First-principles data

- Na2LiTaS4 in P-42m: r2SCAN+rVV10 EFG Vzz (S) -0.99 ×10²¹ V/m², quadrupole asymmetry parameter for sulfur 0.71, absolute value of eQV_zz/h at the sulfur nucleus 1.67 MHz, highest-frequency S NQR line 0.901 MHz